Computed values

r²SCAN gives double perovskite WFeBa2O6 (Fm-3m, no. 225) a total magnetic moment per atom of 0.40 Bohr magnetons per atom.
vdW-DF-cx predicts that Co3CdN (Pm-3m) has a total magnetic moment per atom of 0.61 Bohr magnetons per atom.
SCAN predicts that NiAuFe (I4mm, no. 107) has a total magnetic moment per atom of 1.28 Bohr magnetons per atom.
TM gives Fe2Sr2OS2Br2 (I4/mmm, no. 139) a total magnetic moment per atom of 0.86 Bohr magnetons per atom.